First-principles data

γ-Cu5Zn8 / optB88-vdW//rev-vdW-DF2 (remark: not checked against measurements) / enthalpy of formation at 298 K (harmonic approximation): -0.095 eV atom⁻¹
O3-NiO2 / r2SCAN+rVV10//rev-vdW-DF2 (remark: not checked against measurements) / ΔfH at T = 298 K, harmonic, referenced to Ni(s) + O2(g) at p(O2) = 1 bar: -0.892 eV atom⁻¹
ZrI4 (C2/c) / rev-vdW-DF2 (remark: not checked against measurements; has imaginary modes) / ΔfH at T = 298 K, harmonic, referenced to Zr(s) + I2(g) at p(I2) = 1 bar: -1.230 eV atom⁻¹
Ti5Si4 (P41212) / optB88-vdW//rev-vdW-DF2 / enthalpy of formation at 298 K (harmonic approximation): -0.730 eV atom⁻¹
Cr3Si-type Mo3Si / optB88-vdW//rev-vdW-DF2 / enthalpy of formation at 298 K (harmonic approximation): -0.249 eV atom⁻¹
beta-MoB2 (R-3m) / r2SCAN+rVV10//rev-vdW-DF2 (remark: not checked against measurements) / enthalpy of formation at 298 K (harmonic approximation): -0.467 eV atom⁻¹
MoZn7 (Fm-3m) / r2SCAN+rVV10//rev-vdW-DF2 (remark: not checked against measurements) / enthalpy of formation at 298 K (harmonic approximation): -0.015 eV atom⁻¹
PtF5 (P21/c) / optB88-vdW//rev-vdW-DF2 (remark: not checked against measurements; open d shells are described poorly without a U) / ΔfH at T = 298 K, harmonic, referenced to Pt(s) + F2(g) at p(F2) = 1 bar: -1.269 eV atom⁻¹
Pd2B (Pnnm) / RPBE//rev-vdW-DF2 (remark: not checked against measurements; counts from a falsely ferromagnetic state of an element) / enthalpy of formation at 298 K (harmonic approximation): -0.288 eV atom⁻¹
Co5B16 (Pmma) / r2SCAN+rVV10//rev-vdW-DF2 (remark: not checked against measurements) / enthalpy of formation at 298 K (harmonic approximation): -0.128 eV atom⁻¹
V4P3 (Cmcm) / RPBE//rev-vdW-DF2 (remark: not checked against measurements) / heat of formation at 298 K from solid vanadium and black phosphorus, with harmonic phonons: -0.841 eV atom⁻¹
monoclinic Pt3Si / rev-vdW-DF2 / enthalpy of formation at 298 K (harmonic approximation): -0.496 eV atom⁻¹
MoOCl3 (P21/c) / optB88-vdW//rev-vdW-DF2 (remark: not checked against measurements; has imaginary modes; open d shells are described poorly without a U) / harmonic-phonon ΔHf at 298 K relative to Mo(s), O2(g) at 1 bar and Cl2(g) at 1 bar: -1.370 eV atom⁻¹
Ti7Br16 (Pnnm) / r2SCAN+rVV10//rev-vdW-DF2 (remark: not checked against measurements; has imaginary modes; open d shells are described poorly without a U) / ΔfH at T = 298 K, harmonic, referenced to Ti(s) + Br2(g) at p(Br2) = 1 bar: -1.603 eV atom⁻¹
Nb3I8 (R-3m) / rev-vdW-DF2 (remark: not checked against measurements; open d shells are described poorly without a U) / ΔfH at T = 298 K, harmonic, referenced to Nb(s) + I2(g) at p(I2) = 1 bar: -0.819 eV atom⁻¹
Ni5P4 (P63mc) / optB88-vdW//rev-vdW-DF2 (remark: not checked against measurements) / heat of formation at 298 K from solid nickel and black phosphorus, with harmonic phonons: -0.445 eV atom⁻¹